MgV2N3 (R-3m) by a learned potential, on a structure that the potential relaxed and DFT didn't → equilibrium volume V$_0$ from ML force field relaxation only (no DFT relaxation) 8.80 Å^3/atom, formation energy from a machine-learning potential on its own relaxed structure without DFT relaxation -1.042 eV atom⁻¹, energy relative to competing phases from a machine-learning potential, on a geometry optimized with the potential but not with DFT 44 meV per atom
Ba2MgB3C3O9N3 (R3) by a learned potential, on a structure that the potential relaxed and DFT didn't → equilibrium volume V$_0$ from ML force field relaxation only (no DFT relaxation) 11.17 Å^3/atom, formation energy from a machine-learning potential on its own relaxed structure without DFT relaxation -2.164 eV atom⁻¹, energy relative to competing phases from a machine-learning potential, on a geometry optimized with the potential but not with DFT 36 meV per atom